Q: What does r²SCAN give for an O atom (bonded to 3 In and 1 Ga; 2.82 Å from the defect) at an O vacancy (charge +2; the missing O was bonded to 1 In and 2 Zn; nearest metals Zn at 1.9 Å, Zn at 2.3 Å, In at 2.4 Å, Zn at 3.3 Å and In at 3.3 Å) in a-InGaZnO4 (cooling rate 270 K/ps) (remark: not checked against measurements; a learned potential made the glass; without the cell's charged background, about 0.2 eV higher per unit of positive charge; with the core hole its sign may differ)?
A: The initial-state contribution to the O 1s binding energy shift from the average over O atoms in the defect-free film is 0.13 eV and the initial-state oxygen 1s core-electron binding energy minus that of the same atom without the defect is 0.30 eV.